Computed values

Calculations on a Co atom (in C11H10Co2O5; bonded to 4 C, and to 4 Co of the surface) of the adsorbed product of the step CCTBA → CO* + C11H10Co2O5* (CCTBA dissociates at its Co-C bond) on Co(0001) (clean surface) (1.19 nm⁻² coverage) with RPBE ΔSCF on r2SCAN+rVV10 geometries (remark: its lab check passed, but had no case like this; its calibration, in a metal, may not carry over; the product may have lower forms; about the mean of a spin-split line; less sure for a transition metal in a compound) yield an EB(Co 2p3/2) (EF = 0, calibrated to one experimental line) of 779.00 eV.
Calculations on a surface Co atom (bonded to 7 Si, and to Si of the adsorbate; 0.6 Å below the adsorbate-free surface's top heavy atom) beside reacted SiI4 (split into I2Si (on Co and Si) and 2 × I (on Co and Si)) on (111)-oriented CoSi2 with a bare surface ending in the atomic planes Si, Co, Si (0.91 nm⁻² coverage) with PBEsol ΔSCF on r2SCAN+rVV10 geometries (remark: its lab check passed, but had no case like this; its calibration, in a metal, may not carry over; other products may be lower) yield an EB(Co 2p3/2) (EF = 0, calibrated to one experimental line) of 778.69 eV.